[HISS] interstitial O near the a-Al2O3/a-InGa3Zn2O8 interface, distance 5.8 Å into a-InGa3Zn2O8 from interface 1, bonding: 1 O (q = +2), 1 Ga + 2 In + 1 Zn (q = -2) (remark: one site in one model; shallow levels aren't counted; the defect moves or rebonds away from this site; its depth differs with its charge): equilibrium trap charge state with EF at Ev of a-InGa3Zn2O8 = 2 e, thermodynamically stable charge state for EF at the a-InGa3Zn2O8 CBM = -2 e
[TASK] N_O defect near the interface between amorphous HfO2 and the amorphous InGa3Zn2O8 beneath it, distance to interface 1 = 0.6 Å, in a-InGa3Zn2O8, nearest neighbors 1 × Ga, 1 × Hf, 1 × Zn (remark: one site in one model; shallow levels aren't counted; includes a wider rearrangement of the stack; a more oxidized form may be more stable): equilibrium trap charge state with EF at Ev of a-InGa3Zn2O8 = 5 e, thermodynamically stable charge state for EF at the a-InGa3Zn2O8 CBM = -1 e